Calculated properties

compound, symmetry, case, functional, remark, result
trigonal AlTa₂Ti₂C₃, P3m1, "O-on-C substitution (site 4 of 6), 4.17% O substitution", r2SCAN, -, electronic density of states near the Fermi level (within about 0.4 eV) 0.297 states/eV per atom
A15 V₃Ge, -, "Si-on-vanadium substitution, 1 in every 24 substituted", r2SCAN, -, electronic density of states near the Fermi level (within about 0.4 eV) 0.961 states/eV per atom
trigonal InPdLa, P31m, "neutral Pd antisite on the La site, 27-atom supercell", PBEsol, -, electronic density of states near the Fermi level (within about 0.4 eV) 0.654 states/eV per atom
Zr5Ti2N7, I4/mmm, "Ta substituting for Zr (site 2 of 3), 20% Ta", vdW-DF3-opt2, -, electronic density of states near the Fermi level (within about 0.4 eV) 0.415 states/eV per atom
monoclinic In₈Au₅Sb₂, Cm, -, rev-vdW-DF2, -, electronic density of states near the Fermi level (within about 0.4 eV) 0.350 states/eV per atom
tetragonal GaIr₂Sr₂Si, P4mm, "Al-on-Si substitution, 1 in every 4 substituted", HSE06, -, electronic density of states near the Fermi level (within about 0.4 eV) 0.381 states/eV per atom
Zr4WGe3, I4/mcm, -, PBEsol, -, electronic density of states near the Fermi level (within about 0.4 eV) 0.594 states/eV per atom; isotropic shear modulus μ (Hill approximation) 79.08 GPa; E_VRH 203.1 GPa; elastic modulus C11 292.5 GPa; elastic modulus C12 115.6 GPa; elastic modulus C13 74.05 GPa
monoclinic PdTa₂Se₆, C2/m, -, TM, -, electronic density of states near the Fermi level (within about 0.4 eV) 0.181 states/eV per atom
cubic SnAuSb, P2₁3, -, r2SCAN, -, electronic density of states near the Fermi level (within about 0.4 eV) 0.338 states/eV per atom
PuBr3, Cmcm, "Cd substituting for Pu, 1 in 6", rVV10, doubtful, electronic density of states near the Fermi level (within about 0.4 eV) 0.979 states/eV per atom; spin polarization near the Fermi level 99.91 %
cubic SnTi₃H, Pm3̄m, -, r2SCAN, -, electronic density of states near the Fermi level (within about 0.4 eV) 0.944 states/eV per atom
trigonal AuV₈Ta₃, P3m1, "Sc-on-Ta substitution (next to 3 Au, 1 Ta and 12 V), 16.7% Sc substitution", HSE12, -, electronic density of states near the Fermi level (within about 0.4 eV) 0.549 states/eV per atom